DFT results

Calculations on Ag2ZnSiTe4 [I-4] with GGA-PBEsol yield an E_form of -0.13 eV/atom.
With HSE06, we obtain for Cs3RbPd2Se4 [C2] a calculated band gap of 1.87 eV.
Calculations on Zn3SnSe4 [I-42m] with AM05 yield an atomic volume of 25.8 Å³/atom.
Calculations on PtZnSi [F-43m] with SG4 (remark: without LO-TO splitting) yield a top zone-centre optical mode of 247 cm-1.
Calculations on B2NP [P-4m2] (+1.5% biaxial strain in the (110) plane) with HSE06 yield a calculated minimum direct energy gap of 2.214 eV.
With rVV10, we obtain for SnO [Pmn2_1] (-1% biaxial strain parallel to (001)) (remark: without LO-TO splitting) a top zone-centre optical mode of 467 cm-1.
With MACE-MPA-0+D3(BJ) (machine-learned potential), we obtain for Sc3AsS2Se4 [Cm] (uniaxial strain ∥ [010]: +1.5%) a strain energy Es of 1.411 meV per atom and a uniaxial tensile stress (negative in compression) of 1.376 GPa.
With LDA, we obtain for BaZrF6 [Cmme] (+3% biaxial strain parallel to (001)) (remark: doubtful: it relaxed to a cell whose proportions differ from the given one's by over 8%; without LO-TO splitting) a top zone-centre optical mode of 557 cm-1.